At the GGA-PBE level, WTiC in Pna21 shows a unit-cell edge length a of 5.258 Å, a b-axis lattice constant of 6.036 Å, a length of lattice vector c of 4.772 Å, a ρ_calc of 10.69 g cm⁻³, a mean nearest-neighbor separation of 2.109 Å and a shortest W–X distance (X in the first shell) of 2.106 Å.
According to GGA-PBE, a sheet of BiSbSe3 (-1% biaxial strain in its plane) has an ionization energy of 5.7 eV.
At the LDA+U level, PbPd2O3 in Cmmm, #65 shows a calculated band-gap energy of 0.0 eV.
At the PET-OMAD-S (machine-learned potential) level, Ga4B3P7 in Cm, #8 shows a bulk modulus K of 106 GPa.
According to GGA-PBEsol, ZrWMo in Imma has a mean atomic volume of 18 Å³ per atom.
At the PW91 level, SnGeSi2O8 in P1, #1 (+1.2% biaxial strain in the (001) plane) shows a hole effective mass (harmonic mean over directions) of 3.133 m₀.
According to MACE-MPA-0 (machine-learned potential), In3GaTe4 in I422 (+3% biaxial strain in the (001) plane) has a mean atomic volume of 34 Å³ per atom.
According to r²SCAN, InGaS2 in I222 has a mean atomic volume of 23 Å³ per atom.
According to SevenNet-0+D3(BJ) (machine-learned potential), a nanosheet of CdCl2 (+3% uniaxial strain in its plane, at right angles to a shortest lattice vector, other dimensions held) (remark: without LO-TO splitting) has a highest optical phonon frequency at Γ of 198 cm^-1.
According to GGA-PBE, GeSi2O6 in C222, #21 (+1% uniaxial strain along [010]) has an electron band mass of 0.54 m₀.
According to AM05, TaWN2 in P-6m2, #187 has a calculated band-gap energy of 0.0 eV.
In experiments on Ni3Al (Pm-3m), the saturation moment per atom is 0.0563 μB (magnetization measurement). At the RPBE level, L12 Ni3Al shows a magnetic moment of 0.2 μB per atom.